Calculated properties

Ba<sub>6</sub>ZrSnO<sub>2</sub> (P4/mmm) (+3% [001] uniaxial strain, lateral dimensions fixed) was studied in DFT-PBEsol, where its average DOS within approximately ±0.2 eV of the Fermi level equals 1.219 states/eV per atom.
Within revPBE, AuAlH<sub>4</sub> (Cmmm) is found to have an average DOS within approximately ±0.2 eV of the Fermi level of 0.018 states/eV per atom.
TiWO4 (Cmmm) (+1.2% biaxial strain in the (001) plane) was studied in DFT-r2SCAN, where its average DOS within approximately ±0.2 eV of the Fermi level equals 0.615 states/eV per atom.
In<sub>2</sub>Al<sub>5</sub> (R-3m) (+2.4% uniaxial strain parallel to [11-20]) was studied in DFT-PBE, where its average DOS within approximately ±0.2 eV of the Fermi level equals 0.459 states/eV per atom, its total energy per atom referenced to zero strain equals 0.276 meV/atom and its tension-positive uniaxial stress equals 1.141 GPa.
Within DFT-PBEsol, BaAlGe (P-6m2) (+0.75% isotropic strain within the (0001) plane) is found to have an average DOS within approximately ±0.2 eV of the Fermi level of 0.563 states/eV per atom, a ⟨v<sub>F</sub>⟩ of 4.520 10⁵ m/s, a total energy per atom referenced to zero strain of 1.179 meV/atom and an avg. in-plane stress (+ = tension) of 0.865 GPa.
Within DFT (LDA), HfWO<sub>4</sub> (P4/mmm) is found to have an average DOS within approximately ±0.2 eV of the Fermi level of 0.774 states/eV per atom.
Within revPBE, NbCrMo (P3m1) (on the lattice of NbWMo) is found to have an average DOS within approximately ±0.2 eV of the Fermi level of 0.676 states/eV per atom and a ⟨v<sub>F</sub>⟩ of 5.562 10⁵ m/s.
Within DFT-PBE, ZrTiCo2Si4 (Pm) is found to have an average DOS within approximately ±0.2 eV of the Fermi level of 0.509 states/eV per atom.
Within DFT (LDA), Ta<sub>3</sub>NbC<sub>4</sub> (C2/m) (+3% equibiaxial strain in (001), other strain components zero) is found to have an average DOS within approximately ±0.2 eV of the Fermi level of 0.348 states/eV per atom, a total energy per atom referenced to zero strain of 49.45 meV/atom and an avg. in-plane stress (+ = tension) of 22.63 GPa.
Within r2SCAN+rVV10, LaZnSbS (P4/nmm) (-4.5% biaxial strain in the (100) plane) (remark: doubtful) is found to have an average DOS within approximately ±0.2 eV of the Fermi level of 0.068 states/eV per atom.
TiTaAlC (P6<sub>3</sub>mc) was studied in optB88-vdW, where its average DOS within approximately ±0.2 eV of the Fermi level equals 0.349 states/eV per atom.
MnFeCo<sub>4</sub>Ni<sub>2</sub> (P3m1) (-1% isotropic strain within the (0001) plane) was studied in DFT-PBEsol, where its average DOS within approximately ±0.2 eV of the Fermi level equals 1.153 states/eV per atom, its spin polarization ratio near the Fermi energy equals -25.97 %, its highest spin magnetic moment among all atomic sites equals 2.149 μB, its total energy per atom referenced to zero strain equals 3.491 meV/atom and its avg. in-plane stress (+ = tension) equals -5.467 GPa.
TiTaCu2 (Pmm2) was studied in RPBE, where its average DOS within approximately ±0.2 eV of the Fermi level equals 0.732 states/eV per atom and its ⟨v<sub>F</sub>⟩ equals 3.466 10⁵ m/s.
TiPtSe4 (P-3m1) was studied in PBE+D3(BJ), where its average DOS within approximately ±0.2 eV of the Fermi level equals 0.291 states/eV per atom.
NiAl (nickel monoaluminide) (R-3m) (+4.5% equibiaxial strain in (0001), other strain components zero) was studied in DFT-PBE, where its average DOS within approximately ±0.2 eV of the Fermi level equals 0.428 states/eV per atom, its ⟨v<sub>F</sub>⟩ equals 6.204 10⁵ m/s, its total energy per atom referenced to zero strain equals 46.45 meV/atom and its avg. in-plane stress (+ = tension) equals 11.37 GPa.
Within DFT-PBEsol, FeIr<sub>2</sub>Ni (P-6m2) (remark: doubtful) is found to have an average DOS within approximately ±0.2 eV of the Fermi level of 1.114 states/eV per atom.